DFT results

r2SCAN+rVV10 run on B19 VPt, +3.6% [100] uniaxial strain (remark: doubtful: the average over energy may be far from the value at the Fermi level itself, and can even change the other way) finished: DOS within ~0.2 eV of E_F = 0.997 states/eV per atom